With optB88-vdW//rev-vdW-DF2, we obtain for the reaction Ni(Me-amd)* → Ni* + Me-amd* on Al/Ni-terminated NiAl(110) precovered with 5.3 Al(CH3) per nm² (0.94 nm² cell, Me-amd: N,N'-dimethylacetamidinate) (remark: this method puts whole depositions too far uphill; an adsorbed state may be short-lived) a reaction energy at infinite separation of the adsorbed species of -0.60 eV.

With harmonic transition-state theory on optB88-vdW//rev-vdW-DF2, we obtain for CH4(ads) → CH3(ads) + H(ads) on Si-terminated NbSi2(10-12) (remark: the same calculation in rev-vdW-DF2 missed its lab check on barriers; the surface itself rearranges) a log10(kf/s⁻¹) at 200 °C of -1.2, a log10(kf/s⁻¹) at 300 °C of 0.8, a log10(kf/s⁻¹) at 400 °C of 2.1, a log10(k_rev/s⁻¹) at 300 °C, per site at unit coverages of 0.4 and a log10 of the probability of reaction per surface impingement from the gas at 300 °C of -10.4.

With DD-RSH-CAM, we obtain for a Cr substitutional on Si in alpha-quartz silicon dioxide in P3_221, #154 (remark: this method missed its lab check) a lowest stable defect charge state of -2 e.

With r²SCAN + Boltzmann transport with a constant mean free path, we obtain for NiAs-type niobium(II) sulfide in P6_3/mmc, #194 (relaxed using the r2SCAN functional) (remark: not checked against measurements; the lattice has imaginary phonons at 295 K in one or more functionals) an orbital magnetoresistance with the field perpendicular to the current (three-axis average, field × mean free path = 100 T nm) of 1.3 %, an orbital magnetoresistance with the field perpendicular to the current (three-axis average, field × mean free path = 1000 T nm) of 30 %, an orbital magnetoresistance with field parallel to current (average of three axes, B times mean free path = 100 T nm) of 0.50 % and an orbital magnetoresistance with field parallel to current (average of three axes, B times mean free path = 1000 T nm) of 13 %.

With PBE0-D3(BJ)//ωB97X-D3(BJ), we obtain for the dissociative attachment process e + SnOI2 → I + SnOI⁻ in the gas phase (remark: not checked against measurements) a 0 K thermochemical threshold energy of -1.39 eV.

Calculations on ZnO (P63mc) with Ga on 2.08% of the Zn sites (8.8×10²⁰ cm⁻³) (periodic array of neutral dopants, at the undoped r2SCAN lattice, no spin-orbit coupling) with TASK on r²SCAN geometries (remark: not checked against measurements) yield an energy shift of the top of the valence band on doping, with the cores of the host atoms lined up of -0.025 eV, a VBM spectral weight of 94 %, a Ga-projected weight of the valence-band edge of 0.1 %, a conduction-band shift ΔEc relative to the undoped crystal, aligned at the host cores of -0.098 eV, an unfolded weight at the conduction band edge Ec of 99 % and a Ga character of the CBM of 2.0 %.

Calculations on O in place of one Ni atom 1.7 Å below the Ni/Si-terminated NiSi(111) surface (axes b < a < c, O relaxes off the site) with r²SCAN+rVV10 on rescaled rev-vdW-DF2 geometries (remark: the same calculation in rev-vdW-DF2 missed its lab check on pure metals; metastable, as the impurity lies lower away from the site) yield an E_f(O_Ni) referenced to H2O(g) − H2(g) and to FM bulk Ni of 0.95 eV.

With RPBE, we obtain for S at the Σ3 (110) twist grain boundary in bcc Mo (one solute atom per 0.84 nm²) (remark: only its sign in r2SCAN was checked against measurements) a ΔW_sep per solute atom (Rice-Wang), as-cleaved solute site, negative for embrittlement of -2.51 eV.

Calculations on a Zn atom (bonded to 4 O; 3.48 Å from the defect) at an O vacancy (charge +2; the missing O was bonded to 1 Ga and 2 Zn; nearest metals Zn at 2.3 Å, Zn at 3.0 Å, Ga at 3.4 Å, Zn at 3.5 Å and Ga at 3.6 Å) in amorphous-phase InGaZnO4 with r²SCAN (remark: such values missed their lab check; a learned potential made the glass; includes a lasting rearrangement of the glass) yield a ⁶⁷Zn NQCC (C_Q) of 22.7 MHz and an asymmetry parameter of the nuclear quadrupole interaction of 0.58.

Calculations on a pair made of a W substitutional on In and a C substitutional on O in bixbyite indium sesquioxide (charge +1, C1 symmetry, local vibrational mode: the highest of 2, mainly a stretch of W-C) with r²SCAN yield a proportion of the vibrational mode's kinetic energy localised on the carbon of the defect of 0.92, a fractional contribution to the mode kinetic energy from a W neighbour 1.83 Å away from the C of the defect of 0.03 and an angle of the mode eigenvector to a ⟨111⟩ axis at the defect's carbon atom of 15 °.

With r²SCAN-D4//ωB97X-D3(BJ), we obtain for the reactant-side complex (gas-phase ligand exchange, RhH(CO)4 + AlCl3 → RhCl(CO)4 + AlHCl2) (multiplicity: singlet) (remark: not checked against measurements) a relative enthalpy ΔH at 298 K (isolated reactants taken as zero) of -47.7 kJ mol⁻¹.

With LAK ΔSCF on r²SCAN geometries, we obtain for a Ga atom (with a share of the trapped electrons; neighbours O at 1.92, 2.04 and 2.27 Å; nearest metal Ga at 2.49 Å; 4.92 Å from the defect) at interstitial H (charge -1; as a hydroxyl; nearest metals Ga at 2.3 Å, Ga at 2.5 Å, Ga at 2.6 Å, Ga at 2.9 Å and Ga at 3.2 Å) in amorphous-phase Ga2O3 (remark: not checked against measurements; a learned potential made the glass; metals trap two of the electrons, and in HSE06 such forms are almost never as stable as charge +1; includes a lasting rearrangement of the glass; without the cell's charged background, about 0.2 eV higher per unit of positive charge) a ΔBE(Ga 2p) relative to the Ga mean in the defect-free film of -0.96 eV.

Calculations on As on Ge's site in rutile GeO2 in P42/mnm (charge +1) with GGA-PBEsol yield a smallest eigenvalue of the on-site force-constant matrix of As of 26.0 eV/Å², an on-site force constant of As along the intermediate principal axis of 29.0 eV/Å² and an on-site force constant of As along the stiffest direction of 41.1 eV/Å².

Calculations on Y_Hf at the 180° domain wall on (100) in polar orthorhombic HfO2 (space group Pca2_1) (no sign change of the tetragonal X2⁻ mode, polar layers in register, net charge -1, defect at fractional position (0.5, 0, 0.5) of the nonpolar parent, wall area 51 Å² per defect, wall migration by the shift-inside path (O stays in its cation tetrahedron)) with r²SCAN+rVV10 (remark: not checked against measurements; the fixed cell favours places midway through a step; depends on the cell's width; uncorrected for its images' field, which can attract the wall) yield an Ea for the wall step through the defect, easier direction of 0.239 eV, an activation energy for the domain wall to step through the defect (harder direction) of 0.242 eV, an overall energy barrier for the domain wall to pass the defect, easier direction of 0.351 eV and an overall energy barrier for the domain wall to pass the defect, harder direction of 0.354 eV.

Calculations on interstitial H in amorphous In-Ga-Zn oxide (In:Ga:Zn = 2:1:1) (171-atom sample no. 3) with r²SCAN (remark: a learned potential made the glass; the activation energy is too high, to judge by measurements) yield a long-range migration enthalpy Em from the ground-state site, q = +1 of 1.49 eV.

Calculations on the reaction N-H* + Hf(MeCp)2Me(OMe) → N-Hf(MeCp)2(OMe)* + CH4 (Hf(MeCp)2Me(OMe) = methoxo(methyl)bis(methylcyclopentadienyl)hafnium) at a full inhibitor layer of acetylacetone (enol) (bound by Hacac + NH2* → C5H7O2* + NH3; 3.4 per nm²) on amorphous Si3N4 with surface densities of 4.3 NH2 and 4.3 NH per nm² (1.16 nm² supercell) with HSE06-D3(BJ)//r²SCAN+rVV10 (remark: not checked against measurements; from a constrained structure, not a true saddle; its edge-sharing tetrahedra may be unusually reactive; one patch of a glass that a learned potential made; the slab has a lower form) yield an energy of the transition state with respect to the separated reactants of 7.19 eV, a reaction barrier from the adsorbed state of 8.02 eV and a ΔETS = ETS(with inhibitor) − ETS(without inhibitor), best site on each surface of 7.27 eV.

With rev-vdW-DF2, we obtain for the band of the Ru-O stretch of O bonded to Mo and Ru (one mode per cell) at the reacting site after the step MoOCl4 → MoOCl3* + Cl* on uncovered (0001) face of ruthenium (cell area 1.0 nm²) (remark: such values missed their lab check in r2SCAN+rVV10; the product may have lower forms) an ω_harm of 379 cm⁻¹.

Calculations on the gas-phase reaction InCl2(O2CH) → InHCl2 + CO2 with CCSD(T)//PBE0-D3(BJ) (remark: not checked against measurements) yield a single-step barrier height in enthalpy at 298 K of 165.0 kJ mol⁻¹.

Calculations on a pair made of a N substitutional on O and a F substitutional on O in monoclinic hafnium dioxide (charge -1, spin 1/2, on the O site with 4 Hf at a mean 2.20 Å and the O site with 3 Hf at a mean 2.08 Å, about C1 symmetry, nucleus: Hf with 7 O at 2.07 to 2.24 Å, 3.19 Å from the atom with the most spin) with PBEsol on HSE06 geometries (remark: hardly checked against measurements for such a metal; the orbital term is left out, and may be large; the isotropic part lacks core polarization) yield a ¹⁷⁷Hf Fermi contact hyperfine interaction of -10.7 MHz and a ¹⁷⁷Hf dipolar HFC A_dip (A∥ = A_iso + 2A_dip) of 5.80 MHz.

Calculations on NH2 adsorbed at the Ru/Si-terminated (110) face of CsCl-type RuSi with RPBE//rev-vdW-DF2 (remark: the same calculation in rev-vdW-DF2 missed its lab check) yield an E_form using NH3 gas and H2 gas as references of 0.18 eV.

Calculations on an adlayer of CH3O on Rh(211) (1.07 nm² cell) with RPBE//rev-vdW-DF2 (remark: the surface itself rearranges; may be far too high, as forms that rebuild the surface were set aside) yield a ΔEf per adsorbate at θ = 14.1 nm⁻² (ref. CH4(g), H2O(g), H2(g)) of 2.81 eV.

With r²SCAN, we obtain for an In atom (bonded to 5 O; 3.39 Å from the defect) at interstitial H (charge +1; as a hydroxyl; nearest metals Zn at 2.4 Å, In at 2.4 Å, In at 2.7 Å, In at 2.8 Å and In at 3.0 Å) in amorphous 4:2:3 indium-gallium-zinc oxide (remark: not checked against measurements; a learned potential made the glass; without the cell's charged background, about 0.2 eV higher per unit of positive charge; with the core hole its sign may differ) a ΔEB(In 1s, initial state) with respect to the pristine-film In average of 0.21 eV and a change in the atom's initial-state In 1s binding energy on introducing the defect of 0.04 eV.

With HSE, we obtain for a Li substitutional on Ge in GeSi3 in P-4m2, #115 (ordered alloy, elemental reference states for all atomic chemical potentials) (remark: not checked against measurements) an E_form (EF at midgap) of 3.41 eV, a most stable charge state with the Fermi level at midgap of 0.00 e, a defect formation energy of the +1 charge state for EF at the valence band edge of 3.24 eV, a defect formation energy of the 0 charge state for EF at the valence band edge of 3.41 eV, a defect formation energy of the -1 charge state for EF at the valence band edge of 3.91 eV and a defect formation energy of the -2 charge state for EF at the valence band edge of 4.64 eV.

With PBEsol ΔSCF on r²SCAN+rVV10 geometries, we obtain for a surface Cu atom (bonded to 9 Cu, and to C of the adsorbate; 0.1 Å above the adsorbate-free surface's top heavy atom; one of 2 alike) beside intact adsorbed C2F4 on uncovered (111) face of copper (adsorption density 1.14 nm⁻²) (remark: its lab check passed, but had no case like this) a BE(Cu 2p3/2) relative to the Fermi edge with single-line experimental calibration of 932.89 eV and a Cu 2p3/2 binding energy shift relative to the substrate peak of 0.08 eV.